r2SCAN + T-matrix and Boltzmann transport gives a vacant Ga lattice site in indium gallium zinc oxide in No. 160 (ordered cell, q = -3, no phonon-electron scattering, isotropic average) (remark: this method missed its lab check on dopants that give free carriers; the defect's scattering is probably a little low; the real, disordered material conducts heat much less well; a lower structure may have been missed; this charge state may not be the stable one) a lattice thermal conductivity at 300 K for a defect concentration of 1 × 10¹⁷ cm⁻³ of 24.7 W/(m K), a lattice thermal conductivity κL (300 K, 1e18 defects/cm³) of 24.6 W/(m K), a 300 K lattice thermal conductivity at a defect density of 1E19 cm-3 of 23.3 W/(m K), a lattice thermal conductivity (LTC) with 1 × 10^20 defects/cm^3 at T = 300 K of 17.2 W/(m K) and a lattice thermal conductivity at 300 K for a defect concentration of 1 × 10²¹ cm⁻³ of 8.24 W/(m K).
PBEsol (partly with r2SCAN force constants) + T-matrix and Boltzmann transport predicts that Mg at the In position (MgIn) in c-indium(III) oxide (In position of site symmetry C2, defect charge -1, defect density 1E20/cm³, electron-phonon scattering not included) (remark: the same calculation in r2SCAN missed its lab check on dopants that give free carriers; the defect's scattering is probably a little low) has a LTC at 300 K with the defect modelled solely by changes in interatomic force constants of 12.4 W/(m K).
r2SCAN + T-matrix and Boltzmann transport gives O at the C position (OC) in 4H-silicon carbide (4H polytype, C(h) site, q = +1, 1 unpaired electron, no phonon-carrier scattering, defect concentration 1×10²⁰ cm⁻³, directionally averaged) (remark: this method missed its lab check on dopants that give free carriers; the defect's scattering is probably a little low; leaves out scattering by the defect's spin or reorientation) a lattice thermal conductivity κL at 300 K for a boundary mean free path of 20 nm of 24.6 W/(m K), a lattice thermal conductivity κL at 300 K for a boundary mean free path of 100 nm of 51.8 W/(m K) and a lattice thermal conductivity κL at 300 K for a boundary mean free path of 1000 nm of 98.0 W/(m K).
r2SCAN + T-matrix and Boltzmann transport gives Hf at the Ge position (HfGe) in zinc-blende Ge0.5Si0.5 in No. 216 (ordered configuration, neutral defect, Hf displaced from the lattice site on relaxation) (remark: this method missed its lab check; the real, disordered material conducts heat much less well) a lattice thermal conductivity at 300 K for a defect concentration of 1 × 10¹⁷ cm⁻³ of 126 W/(m K), a lattice thermal conductivity κL (300 K, 1e18 defects/cm³) of 113 W/(m K), a 300 K lattice thermal conductivity at a defect density of 1E19 cm-3 of 71.5 W/(m K) and a lattice thermal conductivity (LTC) with 1 × 10^20 defects/cm^3 at T = 300 K of 28.2 W/(m K).
PBEsol (partly with r2SCAN force constants) + T-matrix and Boltzmann transport gives a H interstitial defect (H(i)) in ZB gallium arsenide (q = +1, defect density 1×10²⁰ cm⁻³, without phonon-carrier scattering) (remark: the same calculation in r2SCAN missed its lab check on dopants that give free carriers; the defect's scattering is probably a little low; from a small supercell, whose images affect the defect strongly; rough, as an atom is too loosely held to be harmonic) a κL (300 K, massless defect, IFC perturbation only) of 20.7 W/(m K).
r2SCAN + T-matrix and Boltzmann transport predicts that Nb at the In position (NbIn) in ZB indium phosphide (defect charge +2, carrier-phonon scattering not included) (remark: this method missed its lab check on dopants that give free carriers; the defect's scattering is probably a little low) has a lattice thermal conductivity at 300 K for a defect concentration of 1 × 10¹⁷ cm⁻³ of 64.0 W/(m K), a lattice thermal conductivity κL (300 K, 1e18 defects/cm³) of 62.3 W/(m K), a 300 K lattice thermal conductivity at a defect density of 1E19 cm-3 of 50.6 W/(m K), a lattice thermal conductivity (LTC) with 1 × 10^20 defects/cm^3 at T = 300 K of 24.9 W/(m K) and a lattice thermal conductivity at 300 K for a defect concentration of 1 × 10²¹ cm⁻³ of 10.3 W/(m K).
HSE06 (partly with r2SCAN force constants) + T-matrix and Boltzmann transport predicts that Cl on O's site in β-Ga2O3 in C2/m (threefold (two octahedral Ga neighbors) O site, charge +1, no free-carrier scattering, 1e20 defects/cm³, averaged over directions) (remark: the same calculation in r2SCAN missed its lab check on dopants that give free carriers; the defect's scattering is probably a little low) has a lattice thermal conductivity κL at 300 K for a boundary mean free path of 20 nm of 5.13 W/(m K), a lattice thermal conductivity κL at 300 K for a boundary mean free path of 100 nm of 8.07 W/(m K) and a lattice thermal conductivity κL at 300 K for a boundary mean free path of 1000 nm of 12.1 W/(m K).
PBEsol (partly with r2SCAN force constants) + T-matrix and Boltzmann transport gives Hg at the Ga position (HgGa) in wurtzite gallium nitride (q = -1, defect density 1×10²⁰ cm⁻³, without phonon-carrier scattering, orientational average) (remark: the same calculation in r2SCAN missed its lab check on dopants that give free carriers; the defect's scattering is probably a little low; from a small supercell, whose images affect the defect strongly) a LTC at 300 K with the defect modelled solely by changes in interatomic force constants of 130 W/(m K).
PBEsol (partly with r2SCAN force constants) + T-matrix and Boltzmann transport predicts that a substitutional Mn dopant in C in Fd-3m, no. 227 (q = +1, 2 unpaired spins, without phonon-carrier scattering) (remark: the same calculation in r2SCAN missed its lab check on dopants that give free carriers; leaves out scattering by the defect's spin or reorientation; from a small supercell, whose images affect the defect strongly) has a lattice thermal conductivity at 300 K for a defect concentration of 1 × 10¹⁷ cm⁻³ of 2290 W/(m K), a lattice thermal conductivity κL (300 K, 1e18 defects/cm³) of 2150 W/(m K), a 300 K lattice thermal conductivity at a defect density of 1E19 cm-3 of 1520 W/(m K) and a lattice thermal conductivity (LTC) with 1 × 10^20 defects/cm^3 at T = 300 K of 570 W/(m K).
r2SCAN + T-matrix and Boltzmann transport gives Ta at the B position (TaB) in c-boron nitride (q = +2, defect density 1×10²⁰ cm⁻³, without phonon-carrier scattering) (remark: this method missed its lab check on dopants that give free carriers; the defect's scattering is probably a little low) a lattice thermal conductivity κL at 300 K for a boundary mean free path of 20 nm of 53.5 W/(m K), a lattice thermal conductivity κL at 300 K for a boundary mean free path of 100 nm of 122 W/(m K) and a lattice thermal conductivity κL at 300 K for a boundary mean free path of 1000 nm of 187 W/(m K).
HSE06 (partly with r2SCAN force constants) + T-matrix and Boltzmann transport predicts that H at the O position (HO) in alpha-aluminum oxide (defect charge -1, off-center H resembling an interstitial next to a vacancy, scattering by free carriers excluded, 1e20 defects per cm³, mean over crystal directions) (remark: the same calculation in r2SCAN missed its lab check on dopants that give free carriers; the defect's scattering is probably a little low) has a LTC at 300 K with the defect modelled solely by changes in interatomic force constants of 27.6 W/(m K).
HSE06 (partly with r2SCAN force constants) + T-matrix and Boltzmann transport predicts that an O interstitial defect (O(i)) in wurtzite aluminum nitride (q = -2, defect density 1×10²⁰ cm⁻³, without phonon-carrier scattering, orientational average) (remark: the same calculation in r2SCAN missed its lab check on dopants that give free carriers; the defect's scattering is probably a little low) has a lattice thermal conductivity κL at 300 K for a boundary mean free path of 20 nm of 25.5 W/(m K), a lattice thermal conductivity κL at 300 K for a boundary mean free path of 100 nm of 47.3 W/(m K) and a lattice thermal conductivity κL at 300 K for a boundary mean free path of 1000 nm of 72.5 W/(m K).
PBEsol (partly with r2SCAN force constants) + T-matrix and Boltzmann transport predicts that Zn at the Sn position (ZnSn) in rutile tin dioxide in No. 136 (q = -2, defect density 1×10²⁰ cm⁻³, without phonon-carrier scattering) (remark: the same calculation in r2SCAN missed its lab check on dopants that give free carriers; the defect's scattering is probably a little low; the change in the bonds probably reaches beyond the atoms calculated) has a lattice thermal conductivity perpendicular to the c axis at 300 K of 28.2 W/(m K) and a lattice contribution to the thermal conductivity in the c direction at 300 K of 40.4 W/(m K).
HSE06 (partly with r2SCAN force constants) + T-matrix and Boltzmann transport gives a Li interstitial defect (Li(i)) in periclase (magnesium oxide) (q = +1, defect density 1×10²⁰ cm⁻³, without phonon-carrier scattering) (remark: the same calculation in r2SCAN missed its lab check on dopants that give free carriers; the defect's scattering is probably a little low) a lattice thermal conductivity κL at 300 K for a boundary mean free path of 20 nm of 16.2 W/(m K), a lattice thermal conductivity κL at 300 K for a boundary mean free path of 100 nm of 25.3 W/(m K) and a lattice thermal conductivity κL at 300 K for a boundary mean free path of 1000 nm of 34.6 W/(m K).
PBEsol (partly with r2SCAN force constants) + T-matrix and Boltzmann transport gives W on Hf's site in monoclinic HfO2 in P21/c (charge +2, no free-carrier scattering, 1e20 defects/cm³, averaged over directions) (remark: the same calculation in r2SCAN missed its lab check on dopants that give free carriers; the defect's scattering is probably a little low; the change in the bonds probably reaches beyond the atoms calculated; the host's anharmonic force constants fit less well than usual) a LTC at 300 K with the defect modelled solely by changes in interatomic force constants of 12.2 W/(m K).
r2SCAN + T-matrix and Boltzmann transport predicts that C on Al's site in AlSb in F-43m (charge +1, no free-carrier scattering, 1e20 defects/cm³) (remark: this method missed its lab check on dopants that give free carriers) has a phonon thermal conductivity at 300 K with the defect's mass mismatch but unchanged force constants of 59.6 W/(m K).
HSE06 (partly with r2SCAN force constants) + T-matrix and Boltzmann transport gives As on N's site in β-Si3N4 in P63/m (6h N site, charge +2, As relaxed off the site, like an interstitial beside a vacancy, no free-carrier scattering, averaged over directions) (remark: the same calculation in r2SCAN missed its lab check on dopants that give free carriers; the defect's scattering is probably a little low; this method makes the pure crystal's conductivity far too high) a lattice thermal conductivity at 300 K for a defect concentration of 1 × 10¹⁷ cm⁻³ of 203 W/(m K), a lattice thermal conductivity κL (300 K, 1e18 defects/cm³) of 192 W/(m K), a 300 K lattice thermal conductivity at a defect density of 1E19 cm-3 of 141 W/(m K) and a lattice thermal conductivity (LTC) with 1 × 10^20 defects/cm^3 at T = 300 K of 60.1 W/(m K).
PBEsol (partly with r2SCAN force constants) + T-matrix and Boltzmann transport predicts that In at the Be position (InBe) in wurtzite beryllium oxide (q = +1, defect density 1×10²⁰ cm⁻³, without phonon-carrier scattering, orientational average) (remark: the same calculation in r2SCAN missed its lab check on dopants that give free carriers; the defect's scattering is probably a little low; from a small supercell, whose images affect the defect strongly) has a lattice thermal conductivity κL at 300 K for a boundary mean free path of 20 nm of 44.1 W/(m K), a lattice thermal conductivity κL at 300 K for a boundary mean free path of 100 nm of 92.3 W/(m K) and a lattice thermal conductivity κL at 300 K for a boundary mean free path of 1000 nm of 132 W/(m K).
r2SCAN + T-matrix and Boltzmann transport predicts that a N interstitial defect (N(i)) in diamond cubic silicon (defect charge +1, carrier-phonon scattering not included) (remark: this method missed its lab check on dopants that give free carriers; rough, as it's largely extrapolated to long waves; rough, as an atom is too loosely held to be harmonic) has a lattice thermal conductivity at 300 K for a defect concentration of 1 × 10²¹ cm⁻³ of 24.7 W/(m K).
r2SCAN + T-matrix and Boltzmann transport gives Sn at the Ga position (SnGa) in zinc-blende gallium antimonide in No. 216 (q = +1, defect density 1×10²⁰ cm⁻³, without phonon-carrier scattering) (remark: this method missed its lab check on dopants that give free carriers; the defect's scattering is probably a little low) a LTC at 300 K with the defect modelled solely by changes in interatomic force constants of 33.7 W/(m K).